Computed values

Q: What does PBEsol + Boltzmann transport with a constant mean free path give for Rh₃Te₄ (space group C2/m) (r2SCAN structure, axes b < c < a) (remark: the same calculation in r2SCAN missed its lab check)?
A: The Hall carrier density at 295 K from the absolute value of the average Hall coefficient is 1.62 ×10²² cm⁻³ and the Hall mobility per nm of mean free path at 295 K is 1.86 cm²/Vs.

Q: What does PBEsol + Boltzmann transport with a constant mean free path give for BaPd₅ (space group P6/mmm) (r2SCAN structure) (remark: the same calculation in r2SCAN missed its lab check)?
A: The Hall carrier density at 295 K from the absolute value of the average Hall coefficient is 4.16 ×10²² cm⁻³ and the Hall mobility per nm of mean free path at 295 K is 1.36 cm²/Vs.

Q: What does PBEsol + Boltzmann transport with a constant mean free path give for cubic SrNbO₃ (r2SCAN structure) (remark: the same calculation in r2SCAN missed its lab check)?
A: The Hall carrier density at 295 K from the absolute value of the average Hall coefficient is 2.02 ×10²² cm⁻³ and the Hall mobility per nm of mean free path at 295 K is 2.09 cm²/Vs.

Q: What does HSE06 + Boltzmann transport with a constant mean free path give for HfPtAl (space group P6̄2m) (r2SCAN structure) (remark: the same calculation in r2SCAN missed its lab check; so anisotropic that a polycrystal's value can lie far from the mean)?
A: The Hall carrier density at 295 K from the absolute value of the average Hall coefficient is 1.12 ×10²² cm⁻³ and the Hall mobility per nm of mean free path at 295 K is 3.50 cm²/Vs.

Task: estimate the r2SCAN + Boltzmann transport with a constant mean free path result for Ca₂Pd₃Ge (space group R3̄m) (r2SCAN structure) (remark: this method missed its lab check; the bands' parts of the mean Hall coefficient nearly cancel, so unequal scattering could change even its sign).
Answer: Hall carrier density at 295 K from the absolute value of the average Hall coefficient 2.70 ×10²² cm⁻³ and Hall mobility per nm of mean free path at 295 K 1.12 cm²/Vs

Task: estimate the LAK + Boltzmann transport with a constant mean free path result for Mg₂Pb (dimagnesium plumbide) (space group Pnma) (r2SCAN structure, axes b < a < c) (remark: the same calculation in r2SCAN missed its lab check).
Answer: Hall carrier density at 295 K from the absolute value of the average Hall coefficient 1.55 ×10²² cm⁻³ and Hall mobility per nm of mean free path at 295 K 1.61 cm²/Vs

Task: estimate the r2SCAN + SOC + Boltzmann transport with a constant mean free path result for Cu₂ZrIn (space group Fm3̄m) (r2SCAN structure) (remark: the same calculation in r2SCAN missed its lab check).
Answer: Hall carrier density at 295 K from the absolute value of the average Hall coefficient 2.76 ×10²² cm⁻³ and Hall mobility per nm of mean free path at 295 K 1.73 cm²/Vs

Task: estimate the r2SCAN + Boltzmann transport with a constant mean free path result for Sc₂Pt (space group Pnma) (r2SCAN structure, axes b < a < c) (remark: this method missed its lab check; the bands' parts of the mean Hall coefficient nearly cancel, so unequal scattering could change even its sign; so anisotropic that a polycrystal's value can lie far from the mean).
Answer: Hall carrier density at 295 K from the absolute value of the average Hall coefficient 13.6 ×10²² cm⁻³ and Hall mobility per nm of mean free path at 295 K 0.216 cm²/Vs

Q: What does r2SCAN + Boltzmann transport with a constant mean free path give for W3NiB3 (space group Cmcm) (r2SCAN structure, axes a < b < c) (remark: this method missed its lab check)?
A: The Hall carrier density at 295 K from the absolute value of the average Hall coefficient is 2.82 ×10²² cm⁻³ and the Hall mobility per nm of mean free path at 295 K is 1.52 cm²/Vs.

Task: estimate the LAK + Boltzmann transport with a constant mean free path result for Rb2SbBr6 (space group Fm-3m) (r2SCAN structure) (remark: the same calculation in r2SCAN missed its lab check; without dispersion, so weakly bound layers or chains may lie too far apart).
Answer: Hall carrier density at 295 K from the absolute value of the average Hall coefficient 1.03 ×10²² cm⁻³ and Hall mobility per nm of mean free path at 295 K 0.934 cm²/Vs

Q: What does PBEsol + Boltzmann transport with a constant mean free path give for ZrNiH (space group Cmcm) (r2SCAN structure, axes a < c < b) (remark: the same calculation in r2SCAN missed its lab check; so anisotropic that a polycrystal's value can lie far from the mean)?
A: The Hall carrier density at 295 K from the absolute value of the average Hall coefficient is 7.84 ×10²² cm⁻³ and the Hall mobility per nm of mean free path at 295 K is 0.763 cm²/Vs.

Task: estimate the LAK + Boltzmann transport with a constant mean free path result for CaRh2Si2 (space group I4/mmm) (r2SCAN structure) (remark: the same calculation in r2SCAN missed its lab check; the mean Hall coefficient's sign depends on the scattering that is assumed).
Answer: Hall carrier density at 295 K from the absolute value of the average Hall coefficient 12.1 ×10²² cm⁻³ and Hall mobility per nm of mean free path at 295 K 0.310 cm²/Vs

Task: estimate the HSE06 + Boltzmann transport with a constant mean free path result for B2 ScAu (r2SCAN structure) (remark: the same calculation in r2SCAN missed its lab check; the lattice has imaginary phonons at 295 K in one or more functionals).
Answer: Hall carrier density at 295 K from the absolute value of the average Hall coefficient 11.0 ×10²² cm⁻³ and Hall mobility per nm of mean free path at 295 K 0.612 cm²/Vs

Task: estimate the PBEsol + Boltzmann transport with a constant mean free path result for CoBe12 (space group I4/mmm) (r2SCAN structure) (remark: the same calculation in r2SCAN missed its lab check).
Answer: Hall carrier density at 295 K from the absolute value of the average Hall coefficient 3.52 ×10²² cm⁻³ and Hall mobility per nm of mean free path at 295 K 0.905 cm²/Vs

Q: What does r2SCAN + SOC + Boltzmann transport with a constant mean free path give for Zr₃Cu₄Si₆ (space group I4/mmm) (r2SCAN structure) (remark: the same calculation in r2SCAN missed its lab check; so anisotropic that a polycrystal's value can lie far from the mean)?
A: The Hall carrier density at 295 K from the absolute value of the average Hall coefficient is 1.95 ×10²² cm⁻³ and the Hall mobility per nm of mean free path at 295 K is 1.32 cm²/Vs.

Q: What does PBEsol + Boltzmann transport with a constant mean free path give for LuAu₃Al₇ (space group R3̄c) (r2SCAN structure) (remark: the same calculation in r2SCAN missed its lab check; so anisotropic that a polycrystal's value can lie far from the mean)?
A: The Hall carrier density at 295 K from the absolute value of the average Hall coefficient is 0.691 ×10²² cm⁻³ and the Hall mobility per nm of mean free path at 295 K is 3.39 cm²/Vs.